r2SCAN+rVV10 gives a shorted capacitor of tetragonal (P4mm) PbTiO3 (001) on SrO-ended SrRuO3(001) and under Pd(001) (17 cation planes thick, ending in TiO2, cubic perovskite SrRuO3 and fcc Pd strained to fit the film, abrupt single-domain model, polarized toward the top interface, planes counted from the interface that the polarization points away from) (remark: not checked against measurements) a mean Bader charge per cation in cation plane 13 of 2.32 e, a mean Bader charge per cation in cation plane 14 of 1.44 e, a mean Bader charge per cation in cation plane 15 of 2.32 e, a mean Bader charge per cation in cation plane 16 of 1.44 e and a mean Bader charge per cation in cation plane 17 of 2.14 e.
r2SCAN+rVV10 predicts that a shorted capacitor of tetragonal (P4mm) PbTiO3 (001) between Cu(001) electrodes (16 cation planes thick, ending in TiO2 below and PbO above, fcc Cu strained to fit the film, abrupt single-domain model, polarized toward the top interface, planes counted from the interface that the polarization points away from) (remark: not checked against measurements; the electrode is strained by up to 8.7%) has a mean Bader charge per cation in cation plane 13 of 2.30 e, a mean Bader charge per cation in cation plane 14 of 1.43 e, a mean Bader charge per cation in cation plane 15 of 2.30 e and a mean Bader charge per cation in cation plane 16 of 1.03 e.